Simulation summary

Within PBE0-D3(BJ)//ωB97X-D3(BJ), gaseous PCl2(NEtMe) (name: dichloro(ethylmethylamino)phosphine) (remark: not checked against measurements; the ion is at best metastable) is found to have an adiabatic ionization energy of 8.33 eV.
Within RPBE//rev-vdW-DF2, dissociation of adsorbed C₂H₂ into 2 adsorbed CH on Rh(111) at a B precoverage of 23.8 nm⁻² (simulation cell of 1.01 nm² in the surface plane) (remark: the surface itself rearranges; the layer rearranges into a lower form than its reference; the layer has a lower arrangement that the search missed; counts from the reactant's rearranged layer; the top may be too high, as its layer is in a higher form than the reactant's) is found to have an activation barrier from the adsorbed reactant of 1.34 eV and a reverse activation barrier from the separately adsorbed products of 1.49 eV.
Within r2SCAN meta-GGA, one H atom captured by the C monovacancy in cubic TiC (Fm3̄m, #225) (H in 6-fold Ti coordination) is found to have a vibrational energy ħω of H in the fixed host (lowest of three modes) of 99 meV, a vibrational energy ħω of H in the fixed host (middle of three modes) of 99 meV and a vibrational energy ħω of H in the fixed host (highest of three modes) of 99 meV.
Mo/Cu(110) (single adatom, 3% biaxial tensile strain) was studied in transition-state theory on r²SCAN+rVV10 (remark: not checked against measurements; the adatom is metastable, as it's lower once it enters or rearranges the surface), where its rate per path of hopping in the second easiest direction (25 °C) equals 1.1e-09 s⁻¹, its rate per path of hopping in the second easiest direction (100 °C) equals 2.2e-05 s⁻¹, its rate per path of hopping in the second easiest direction (250 °C) equals 1.7 s⁻¹ and its rate per path of hopping in the second easiest direction (400 °C) equals 900 s⁻¹.
Within r2SCAN meta-GGA, Mo-terminated A15 Mo3Si(110) with a flat, clean surface (cut with its top layer 0.86 Å above the next (Mo) layer, termination variant 1, primitive surface cell) is found to have a relaxation of the top interlayer spacing (negative if it contracts) of 2.8 %.
Within rev-vdW-DF2//r²SCAN+rVV10, the reaction O-H* + SiMe3(NMe2) → O-SiMe3* + HNMe2 (SiMe3(NMe2) = (dimethylamino)trimethylsilane) on amorphous Al2O3 with 7.2 OH per nm² (1.11 nm² cell) (remark: not checked against measurements; one patch of a glass that a learned potential made; the slab has a lower form) is found to have a reaction energy (from the separated reactants to the separated products) of -0.95 eV.
The point defect V_Ga in beta-Ga₂O₃ (charge +1, spin 1, on the Ga site with 4 O at a mean 1.84 Å, about C1 symmetry, nucleus: Ga with 4 O at 1.80 to 1.99 Å, 6.39 Å from the atom with the most spin) was studied in DD-PBE0 on HSE06 geometries (remark: a lower, rearranged state exists; the state is in doubt), where its quadrupole coupling eQVzz/h of ⁶⁹Ga equals 52.7 MHz and its net spin on the atom (in its Voronoi cell) equals -0.001 electrons.
the electrode reaction [Ru(C₃H₂O₄)(H₂O)₄]⁺ + e⁻ = [Ru(C₃H₂O₄)(H₂O)₄] in aqueous solution (ligand, in any protonation state: malonate) was studied in LC-ωPBE-D3(BJ)/SMD//B3LYP-D4 with no outer waters and a literature proton hydration energy (remark: the same calculation in ωB97M-V/SMD missed its lab check; the method's mean absolute error on like measurements is 0.44 V), where its standard reduction potential vs SHE equals 0.14 V.
Within CCSD(T)//ωB97X-D3(BJ), the gas-phase dissociative electron attachment e⁻ + SnCp(OH) → SnCp + OH⁻ (remark: not checked against measurements) is found to have a thermochemical threshold energy at 0 K of 2.31 eV.
Within HSE06 on r²SCAN geometries, a Ga atom (bonded to 5 O; 3.90 Å from the defect) at interstitial H (charge +1; as a hydroxyl; nearest metals Zn at 2.2 Å, Ga at 2.4 Å, Zn at 2.6 Å, Zn at 2.7 Å and In at 2.7 Å) in a-InGaZnO₄ cooled at a rate of 270 × 10¹² K/s (remark: such values missed their lab check; a learned potential made the glass) is found to have a quadrupole coupling C_Q of ⁷¹Ga of -18.0 MHz.
Within transition-state theory on rev-vdW-DF2//r²SCAN+rVV10 (no better than guessing on published processes), the initial uptake of MoOCl4 after the inhibitor butylphosphonic acid (100 Pa; a layer with a one-molecule gap in each cell wherever it stays) on bare TiN(100) versus amorphous SiO2 with 4.1 OH per nm² (precursor at 10 Pa) (remark: this method missed its lab check on sticking probabilities; first steps on ideal surfaces, not a film's selectivity; one patch of a glass that a learned potential made; the limits are for a further step that takes 1 s or no time; the slab has a lower form; this approach missed its lab check on selectivity; uptake on SiO2 is rough; uptake on TiN(100) may be too low) is found to have a lower limit of log10 of the uptake rate on TiN(100) over that on SiO2 (250 °C) of 3.7, a lower limit of log10 of the uptake rate on TiN(100) over that on SiO2 (400 °C) of -1.0, a lower limit of log10 of the uptake rate on TiN(100) over that on SiO2 (550 °C) of -2.7, a upper limit of log10 of the uptake rate on TiN(100) over that on SiO2 (250 °C) of 8.3, a upper limit of log10 of the uptake rate on TiN(100) over that on SiO2 (400 °C) of 4.8 and a upper limit of log10 of the uptake rate on TiN(100) over that on SiO2 (550 °C) of 3.1.
A Ta atom (bonded to 5 N, and to 2 Al of the surface) of intact adsorbed Ta(NMe2)5 on bare RuAl(110) (coverage 1.00 per nm²) was studied in r²SCAN+rVV10 (remark: at best metastable, as a reacted form is lower), where its shortest bond length Ta-N equals 2.05 Å, its longest bond length Ta-N equals 2.24 Å, its bond length Ta-Al (to the surface) equals 3.17 Å and its height above the adsorbate-free surface's top heavy atom equals 2.7 Å.
Within LC-ωPBE-D3(BJ)/SMD//B3LYP-D4, Si–N bond cleavage by OH⁻ at Si(NH₂)₂-NH in the Si(NH₂)₂NH(SiH₂NH) ring (silicon nitride cluster model) in aqueous solution (extra explicit waters: 3, etchant: 1 M, mechanism: associative) (remark: this method missed its lab check; ωB97M-V's Si-N barriers are far below those from measured etch rates) is found to have a Gibbs energy barrier at 25 °C (largest rise from the reactants or any minimum reached first) of 61.1 kJ/mol and a log10 of the Eyring rate per bond in s⁻¹ (25 °C, 1 mol/L of etchant) of 2.1.
the Σ13 (510)[001] symmetric tilt grain boundary in diamond-cubic C was studied in HSE06 hybrid DFT (remark: not checked against measurements; a lower structure may exist), where its grain boundary energy equals 4.209 J/m².
Within DFT (PBEsol), monoclinic Re₂SbO₆ (C2/c, #15) (relaxed using the r2SCAN functional, b the shortest axis and a the longest) is found to have a product ρλ of resistivity and mean free path (constant mean free path, from the conductivity's mean over directions) of 29.1 ×10⁻¹⁶ Ω m².
Within r2SCAN meta-GGA, yttrium-doped Hf₀.₅Zr₀.₅O₂ in the polar Pca2_1 phase, Y on 6.25% of cation sites with compensating V_O on 1.56% of O sites (biaxially strained (-3%) (001) film, single Hf₁₅Zr₁₅Y₂O₆₃ SQS, coherent polarization reversal by exchange of the polar and nonpolar spacer layers) (remark: the same calculation in r2SCAN+rVV10 missed its lab check; real films switch at far lower fields) is found to have an intrinsic coercive field from the path's steepest slope (forward) of 10.8 MV/cm and an intrinsic coercive field from the path's steepest slope (backward) of 8.5 MV/cm.
Within transition-state theory on PBE0-D3(BJ), the gas-phase reaction Lu(OiPr)3 → LuH(OiPr)2 + Me2CO (remark: not checked against measurements; the saddle lies below the separated products) is found to have a log10 of the high-pressure rate constant in s⁻¹ (200 °C) of -5.0, a log10 of the high-pressure rate constant in s⁻¹ (300 °C) of -0.7 and a log10 of the high-pressure rate constant in s⁻¹ (400 °C) of 2.2.
CNH₂* dissociation into NH₂* and C* on the Al/Co-terminated CoAl(110) surface was studied in harmonic transition-state theory on rev-vdW-DF2 (remark: this method missed its lab check on barriers), where its log10 of the forward rate constant in s⁻¹ (200 °C) equals -2.9, its log10 of the forward rate constant in s⁻¹ (300 °C) equals -0.1, its log10 of the forward rate constant in s⁻¹ (400 °C) equals 1.8 and its log10 of the backward rate constant in s⁻¹ (300 °C, per site at unit coverages) equals 3.9.
Within r²SCAN+rVV10, a C atom (bonded to H and 2 C, and to Si of the surface; one of 2 alike) of intact adsorbed benzotriazole on bare Si(100), with buckled dimers (p(2×2)) (coverage 0.85 per nm²) is found to have a bond length C-H of 1.09 Å, a shortest bond length C-C of 1.48 Å, a longest bond length C-C of 1.57 Å, a bond length C-Si (to the surface) of 2.04 Å and a height above the adsorbate-free surface's top heavy atom of 1.3 Å.
the aqueous cleavage of the Si-F bond of Si(OSiH3)3-F (a cluster model of fluorinated SiO2) by water (neat H₂O, associative path, 3 added explicit H₂O) was studied in LC-ωPBE-D3(BJ)/SMD//B3LYP-D4 (remark: this method missed its lab check; in ωB97M-V/SMD it lies below a neighboring minimum, so is no barrier from that side), where its Gibbs energy of the third transition state relative to the separated reactants (H transfer, 25 °C) equals 50.9 kJ/mol.
Within RPBE//rev-vdW-DF2, Ta(NH3)Cl3 adsorbed on N-terminated ε-TaN(10-11) (remark: the same calculation in rev-vdW-DF2 missed its lab check) is found to have a formation energy (against Ta(s), HCl(g), NH3(g) and H2(g)) of -4.92 eV.
a single Ru interstitial in amorphous SiOₓ, x = 1.5 (q = 0, mean over supercells) was studied in r2SCAN meta-GGA (remark: the glass is a bond-switching model), where its net spin moment (at the start of migration) equals 0 μB, its distance from Ru to its nearest atom (at the start of migration) equals 2.13 Å and its strain energy of the glass (at the start of migration) equals 3.99 eV.
Sn in place of one Ir atom in the top plane of the Ir(111) surface was studied in RPBE on rescaled rev-vdW-DF2 geometries (remark: the same calculation in rev-vdW-DF2 missed its lab check on pure metals), where its substitution energy (Sn taken from solid α-Sn, Ir returned to solid Ir) equals -1.21 eV and its segregation energy (from the like site 4.4 Å deep, negative if this site is favored) equals -2.04 eV.
Within DD-PBE0, N on O's site in amorphous In-Ga-Zn oxide (In:Ga:Zn = 4:1:1) (mean over sites) (remark: a learned potential made the glass; not checked against measurements, and a related check on crystals missed; a single hole may be bound too weakly) is found to have an effective correlation energy U of 0.10 eV.
The point defect Y_Si in β-Si₃N₄ (P6₃/m, #176) (overall spin moment 2 μB when the defect charge is +1, 1 μB when it is 0) was studied in r2SCAN meta-GGA (remark: it has rearranged away from the named sites; one charge would lose its carrier to a band; from an extrapolated curve; such values missed their lab check), where its relaxation energy (charge +1, from the geometry of charge 0) equals 0.55 eV and its Huang Rhys factor (charge +1, from the geometry of charge 0) equals 9.1.
Within r²SCAN ΔSCF on r²SCAN+rVV10 geometries, a Cl atom (bonded to Hf) of intact adsorbed HfCl4 on bare Ru(0001) (coverage 0.99 per nm²) (remark: not checked against measurements) is found to have a core-level Cl 2p3/2 binding-energy shift (relative to Cl bonded to Hf in gaseous HfCl4, after adding the adsorbate-free surface's work function) of -2.82 eV, an initial-state part of the Cl 2p3/2 shift (relative to Cl bonded to Hf in gaseous HfCl4, after adding the adsorbate-free surface's work function) of -0.80 eV and a final-state (screening) part of the Cl 2p3/2 shift (relative to Cl bonded to Hf in gaseous HfCl4, after adding the adsorbate-free surface's work function) of -2.02 eV.
gaseous BiCl2(hmds) (hmds: bis(trimethylsilyl)amido) was studied in PBE0-D3(BJ), where its dipole moment equals 4.18 D, its HOMO energy equals -7.27 eV, its calculated HOMO-LUMO gap equals 5.64 eV, its zero-point energy equals 606.7 kJ/mol, its standard entropy at 298 K equals 631 J/(mol K) and its harmonic wavenumber of the strongest infrared band equals 887 cm-1.
Within transition-state theory on r²SCAN+rVV10, one H2O molecule in amorphous H₁₂Si₁₀₈ (a-Si:H, 10 at.% H) (at the bottleneck of one cell, ring of 8 Si atoms, centered 1.77 Å from the nearest atom of the unperturbed glass, shortest O–Si distance 1.91 Å) (remark: not checked against measurements; a learned potential made the glass; bonds of the glass change; may hold only below about 10^4 Pa; for the intact gas, which may also react with the glass; a lower path may be missing; uncertain by an order of magnitude or more; a real film may be far more permeable) is found to have a log10 of the permeability in mol/(m s Pa) (that cell's, dilute gas, 25 °C) of -59.9.
the gas-phase dissociative ionization e⁻ + InMe2(hfac) → InMe2⁺ + hfac + 2 e⁻ (hfac: hexafluoroacetylacetonato) was studied in PBE0-D3(BJ)//ωB97X-D3(BJ) (remark: not checked against measurements), where its thermochemical threshold energy at 0 K equals 10.15 eV.
the removal of one chlorine atom from an isolated PCl₂ molecule to leave PCl was studied in B2GP-PLYP-D3(BJ)//ωB97X-D3(BJ) (remark: not checked against measurements), where its bond dissociation energy at 0 K equals 3.24 eV.
the product complex for the gas-phase ligand-exchange reaction InCl₃ + Al(CH₃)₃ → In(CH₃)Cl₂ + Al(CH₃)₂Cl (total electron spin 0) was studied in ωB97X-D3(BJ), where its In-Cl distance (bond that the reaction breaks) equals 2.51 Å, its In-Cl Mayer bond order (bond that the reaction breaks) equals 0.48, its Al-C distance (bond that the reaction breaks) equals 4.38 Å, its Al-C Mayer bond order (bond that the reaction breaks) equals 0.00, its In-C distance (bond that the reaction forms) equals 2.11 Å and its In-C Mayer bond order (bond that the reaction forms) equals 1.10.
An O atom (bonded to 2 In, 1 Ga and 1 Zn; 3.94 Å from the defect) at an O vacancy (charge 0; the missing O was bonded to 1 In, 1 Ga and 2 Zn; nearest metals Zn at 1.6 Å, Zn at 1.7 Å, In at 2.1 Å, Ga at 2.9 Å and Ga at 3.7 Å) in amorphous mixed oxide of indium, gallium and zinc in the atomic proportions 1:1:2 was studied in r2SCAN meta-GGA (remark: such values missed their lab check; a learned potential made the glass; includes a lasting rearrangement of the glass), where its quadrupole coupling C_Q of ¹⁷O equals 2.21 MHz and its field-gradient asymmetry η equals 0.80.